Calculated properties

Q: What does PBEsol+SOC give for MoMnIrSi (F4̄3m) (remark: doubtful)?
A: The magnetic moment per atom is 0.54 Bohr magnetons per atom.

Task: estimate the r²SCAN+rVV10 result for the (001) surface of CoPt2 (I41/amd) (5.7 Å film).
Answer: magnetic moment per atom 1.01 Bohr magnetons per atom

Task: estimate the GAM result for the (100) facet of VNbO₄ (Cmm2) (film 13.1 angstroms in thickness).
Answer: magnetic moment per atom 0.19 Bohr magnetons per atom

Q: What does HSE give for Fe₅Co (P1̄)?
A: The magnetic moment per atom is 2.73 Bohr magnetons per atom.

Q: What does LDA give for Er (P63/mmc)?
A: The magnetic moment per atom is 2.26 Bohr magnetons per atom.
In the lab, Er (P63/mmc) shows a saturation moment per atom of 9.1 μB.

Task: estimate the PBEsol+SOC result for ScHfCo2 (P4/mmm).
Answer: magnetic moment per atom 0.28 Bohr magnetons per atom

Q: What does r²SCAN give for MnFeIr₆ (P4/mmm)?
A: The magnetic moment per atom is 0.73 Bohr magnetons per atom.

Task: estimate the PBEsol+SOC result for the (0001) facet of Co₂Pt₃Ni (P3̄m1) (film 6.4 angstroms in thickness).
Answer: magnetic moment per atom 0.94 Bohr magnetons per atom

Task: estimate the HSE result for NbCo₂Te₃ (P2₁/m).
Answer: magnetic moment per atom 0.49 Bohr magnetons per atom

Q: What does HSE give for the (100) facet of Mn₃Ga₂Al₂ (C2/m) (film 4.0 angstroms in thickness)?
A: The magnetic moment per atom is 1.80 Bohr magnetons per atom.

Task: estimate the GGA-PBEsol result for the (100) facet of YCo₂P₂ (P4/nmm) (film 7.7 angstroms in thickness).
Answer: magnetic moment per atom 0.00 Bohr magnetons per atom

Q: What does HISS give for the (110) facet of MnCo₄Al₅ (P4/mmm) (film 4.0 angstroms in thickness)?
A: The magnetic moment per atom is 1.06 Bohr magnetons per atom.